Calculated properties

Q: What does r2SCAN+rVV10 give for the reaction Zn-O-H* + AlMe3 → Zn-O-AlMe2* + CH4 (next cycle's ligand exchange; following O-H* + ZnMe2 → O-ZnMe* + CH4 and then O-ZnMe* + H2O → O-Zn(OH)* + CH4; the grafted Zn is bonded to one O and one OH of the surface) on (101) face of α-cristobalite (SiO2) bearing 4.9 single silanols (≡Si–OH) per square nanometre (cell area 1.63 nm²)?
A: The slab HOMO energy vs. vacuum after reaction (any gas-phase product removed) is -6.46 eV, the vacuum-aligned lowest empty level of the slab after reaction and purge of any gaseous product is -1.90 eV and the change in slab dipole per cell along the outward normal from before to after the step, once any volatile product has left is -0.02 e Å.

Q: What does r2SCAN meta-GGA give for an O atom (bonded to 1 In, 1 Ga and 2 Zn; 3.60 Å from the defect) at two interstitial H from a split H2 (charge 0; as one H on metal and a hydroxyl; the metals nearest to either H are Zn at 1.6 Å, Ga at 2.4 Å, Zn at 2.5 Å, Ga at 2.6 Å and Zn at 2.7 Å) in amorphous InGaZnO4 of low density (5.53 g/cm³) (remark: such values missed their lab check; a learned potential made the glass)?
A: The ¹⁷O quadrupolar coupling constant C_Q is 3.70 MHz and the asymmetry parameter of the nuclear quadrupole interaction is 0.81.

Q: What does harmonic transition-state theory on RPBE//rev-vdW-DF2 give for the reaction CH2CH* → CH2* + CH* on Al/Ru-terminated RuAl(110)?
A: The log10 k_fwd (s⁻¹) at 200 °C is 1.7, the log10 k_fwd (s⁻¹) at 300 °C is 3.7, the log10 k_fwd (s⁻¹) at 400 °C is 5.2 and the log10 of the reverse reaction rate per site in s⁻¹ at unit coverages and 300 °C is 1.4.

Task: estimate the DD-PBE0 on HSE06 geometries result for boron at the gallium position next to magnesium at the gallium position (BGa–MgGa) in hexagonal gallium nitride (charge 0, spin 1/2, about C1 symmetry, nucleus: N with 3 Ga at 1.93 to 1.94 Å, with the most spin).
Answer: isotropic hyperfine parameter A_iso of ¹⁴N 28.9 MHz, dipolar hyperfine coupling T of ¹⁴N (A∥ = A_iso + 2T) 37.1 MHz, quadrupolar coupling constant C_Q for nitrogen-14 4.38 MHz and net spin within the atom's Voronoi cell 0.808 electrons

Q: What does harmonic transition-state theory on optB88-vdW//rev-vdW-DF2 give for bond scission in SiF2I2* yielding SiFI2* + F* on Si-terminated HfSi(210) (axes chosen so that b < c < a) (remark: the same calculation in rev-vdW-DF2 missed its lab check on barriers; an adsorbate has partly split; it probably has a faster way to split)?
A: The log10 k_fwd (s⁻¹) at 200 °C is 5.2, the log10 k_fwd (s⁻¹) at 300 °C is 6.6 and the log10 k_fwd (s⁻¹) at 400 °C is 7.5.

Q: What does r2SCAN on r2SCAN+rVV10 geometries give for a surface Ta atom (bonded to 10 Ta, and to 2 Cl of the adsorbate; 0.2 Å above the adsorbate-free surface's top heavy atom; one of 2 alike) beside the adsorbed product of the step TiCl3* → TiCl2* + Cl* (earlier: TiCl4 dissociates at its bond to Cl) on adsorbate-free Ta (110) facet (adsorbed at an areal density of 0.81/nm²) (remark: may be in another magnetic state; the product may have lower forms)?
A: The ground-state Bader charge of Ta is 0.28 e and the Bader charge of Ta with the core hole (hole charge included) is -0.41 e.

Q: What does r2SCAN+rVV10 give for a 3-atom Pt cluster on bare distorted cubic TaN(100) (lowest-energy isomer identified, without surface reaction) (remark: this method missed its lab check; the program warned about an electronic state; the slab's magnetism may be an artefact; a soft, vacancy-free slab, unlike the real crystal)?
A: The cluster binding energy per atom vs. separated adatoms on the surface (positive = bound) is 0.50 eV.

Q: What does r2SCAN ΔSCF on HSE06 geometries give for an O atom (bonded to 2 Si at 1.63 to 1.64 Å with an angle of 130°; 0.2 Å from the defect's centre; 3.2 Å into the amorphous Si4O5N2 from the interface) at an N vacancy (charge 0; spin moment 1 μB; 3.0 Å into the amorphous Si4O5N2 from the interface) in a stack of Si4O5N2 on (001) silicon (remark: atoms' shifts narrowly missed their lab check; one small model of the interface; the mean of any spin-split line; atoms move off their sites)?
A: The ΔE_B(O 1s) relative to the same atom in the defect-free system is 0.25 eV.

Q: What does r2SCAN meta-GGA give for aluminum at the zinc position next to copper at the zinc position (AlZn–CuZn) in wurtzite zinc oxide (charge +1, Cs symmetry, local vibrational mode: the 4th highest of 7, mostly of atoms other than the defect's Al)?
A: The fraction of the mode's kinetic energy on one O atom 1.80 Å from the defect Al atom is 0.32, the fractional contribution to the mode's kinetic energy from the larger contributor of 2 oxygen atoms 1.79 Å from the defect's aluminum is 0.27, the fractional contribution to the mode's kinetic energy from the smaller contributor of 2 oxygen atoms 1.79 Å from the defect's aluminum is 0.26, the fraction of the mode's kinetic energy on one O atom 1.77 Å from the defect Al atom is 0.10 and the mode kinetic energy fraction on the defect Al is 0.02.

Task: estimate the PBEsol on r2SCAN+rVV10 geometries result for a shorted capacitor of polar (Pca21) ZrO2 (001) between W(110) electrodes (8 cation planes thick, bcc W strained to fit the film, abrupt single-domain model, polarization counted from cubic fluorite, with 1/2 O removed for each outermost cation at its top interface, at the top electrode) (remark: the same calculation in r2SCAN+rVV10 missed its lab check; includes any change in the interface's bonding).
Answer: change in electron Schottky barrier height on polarization reversal (P away from minus toward the electrode) 0.03 eV

Q: What does r2SCAN meta-GGA give for nitrogen at the oxygen position next to silicon at the lanthanum position (NO–SiLa) in A-lanthanum oxide (charge -2, at a 6-fold site of O, C1 but nearly Cs symmetry, local vibrational mode: the highest of 3, mainly a stretch of Si-N) (remark: its lab check passed, but had no case like this)?
A: The ν_harm is 660 cm^-1, the wavenumber ν̃ in the harmonic approximation (Si-30 replacing Si-28 on the defect's Si site) is 657 cm^-1 and the harmonic wavenumber after ¹⁴N → ¹⁵N isotopic substitution at the defect N atom is 644 cm^-1.

Task: estimate the ωB97M-V/SMD//B3LYP-D4 result for SiH(SiH3)F-SiH3 + CH3CO3H + HF in water, oxidation at the Si-Si bond (cluster model of silicon) (3 additional explicit water molecules, 1 M preassociated etchant, stepwise oxidation) (remark: this method missed its lab check).
Answer: electronic energy of the reactant complex relative to the isolated reactants -31.2 kJ/mol, ΔE_el(separated reactants → TS1, Si–O formation + H transfer) -18.9 kJ/mol, ΔE_elec of the intermediate (adduct) vs. separated reactants -14.9 kJ/mol, electronic energy of the second transition state relative to the separated reactants (Si-O forms, Si-Si breaks, O-O breaks and 3 H transfers) 28.9 kJ/mol and E_el(product complex) − E_el(separated reactants) -574.3 kJ/mol